cubic Laves phase LaIr2, ε = +2.4% along [110], all other strain components zero; GGA-PBEsol; elastic strain energy 9.470 meV/atom; longitudinal stress in uniaxial tension (+) or compression (−) 6.642 GPa
Ga1 In3 N6 Sc2 in Cm, ε_biax = -2.4% in the (001) plane; GGA-PBEsol (remark: doubtful); elastic strain energy 16.36 meV/atom
Ge4 Ti1 V1 in F222, +1% strain applied along the [010] axis; PET-OMat-S (machine-learned potential); elastic strain energy 0.935 meV/atom; longitudinal stress in uniaxial tension (+) or compression (−) 1.917 GPa
As4 Pd3 Pt1 Sr2 in Cm, ε_biax = -1.2% in the (001) plane; PET-MAD-S 1.6 (machine-learned potential); elastic strain energy 2.700 meV/atom; average in-plane stress (tensile positive) -1.732 GPa